DFT results

At the r2SCAN+rVV10 level, bis(ethylcyclopentadienyl)ruthenium adsorbed on a full inhibitor layer of aniline (bound by aniline → C6H6N* + ½ H2; 2.6 per nm²), less one molecule per cell, on clean (110) facet of Mo (lateral cell area: 1.54 nm²) shows a shortest distance from the molecule's Ru to the surface's Mo of 2.62 Å, a shortest distance from the molecule's H to the surface's Mo of 1.93 Å, a height of the precursor's Ru above the undisturbed layer's top heavy atom of -0.1 Å and a net Bader charge of the adsorbed molecule of -0.85 e.